Simulation summary

Formula & System & Theory & Remark & Result \\
\hline
(101) surface of α-cristobalite SiO$_{2}$ bearing 2.4 trimethylsiloxy and 2.4 OH groups per nm² & etch step (*O)Si(CH3)3 + HF(g) → (*O)SiF(CH3)2 + CH4(g) (HF replacing CH3), surface area of 1.63 nm² per cell & transition-state theory on rev-vdW-DF2//r²SCAN+rVV10 & r2SCAN+rVV10 missed its lab check on barriers & log10(rate/s⁻¹) per free site, from the gas at 1 Torr and 25 °C -17.9; log10(rate/s⁻¹) per free site, from the gas at 1 Torr and 250 °C -9.2; log10(rate/s⁻¹) per free site, from the gas at 1 Torr and 600 °C -4.5; log10(k/s⁻¹) from the adsorbed state at 25 °C -13.3; log10(k/s⁻¹) from the adsorbed state at 250 °C -2.5; log10(k/s⁻¹) from the adsorbed state at 600 °C 3.2 \\
2×1-reconstructed Si(001), otherwise H-terminated & reaction Si3H8(g) → Si2H5* + SiH3* (dissociative adsorption) at neighbouring atoms of two dimers in one row (bare Ge and bare Ge), A = 2.36 nm² per surface cell & transition-state theory on HSE06-D3(BJ)//r²SCAN+rVV10 & r2SCAN+rVV10 missed its lab check on barriers & log10(rate/s⁻¹) per free site from the gas at 1 Torr, 400 °C 2.9; log10(rate/s⁻¹) per free site from the gas at 1 Torr, 600 °C 2.3; log10(rate/s⁻¹) per free site from the gas at 1 Torr, 800 °C 1.9; log10(rate/s⁻¹) per free site from the gas at 1 Torr, 1000 °C 1.7; log10(k/s⁻¹) from the adsorbed state at 400 °C 9.0; log10(k/s⁻¹) from the adsorbed state at 600 °C 9.6 \\
otherwise H-terminated Si(001)-(2×1) with nonrebonded SB steps & reaction SiH2Cl2(g) → SiH2Cl* + Cl* (dissociative adsorption) at two neighbouring atoms of a step's edge (bare Si and bare Si), A = 4.73 nm² per surface cell & transition-state theory on rev-vdW-DF2//r²SCAN+rVV10 & r2SCAN+rVV10 missed its lab check on barriers; a spin crossing wasn't calculated & log10(rate/s⁻¹) per free site from the gas at 1 Torr, 400 °C 2.6; log10(rate/s⁻¹) per free site from the gas at 1 Torr, 600 °C 2.4; log10(rate/s⁻¹) per free site from the gas at 1 Torr, 800 °C 2.2; log10(rate/s⁻¹) per free site from the gas at 1 Torr, 1000 °C 2.2; log10(k/s⁻¹) from the adsorbed state at 400 °C 11.3; log10(k/s⁻¹) from the adsorbed state at 600 °C 11.4 \\
Ge(110) surface with its remaining dangling bonds terminated by H & reaction GeCl4(g) → GeCl3* + Cl* (dissociative adsorption) at two bonded surface atoms (bare Ge and bare Ge), A = 1.36 nm² per surface cell & transition-state theory on HSE06-D3(BJ)//r²SCAN+rVV10 with a ωB97M-V cluster correction & r2SCAN+rVV10 missed its lab check on barriers & log10(rate/s⁻¹) per free site from the gas at 1 Torr, 300 °C 2.1; log10(rate/s⁻¹) per free site from the gas at 1 Torr, 400 °C 2.0; log10(rate/s⁻¹) per free site from the gas at 1 Torr, 500 °C 2.0; log10(k/s⁻¹) from the adsorbed state at 300 °C 9.1; log10(k/s⁻¹) from the adsorbed state at 400 °C 9.5; log10(k/s⁻¹) from the adsorbed state at 500 °C 9.9 \\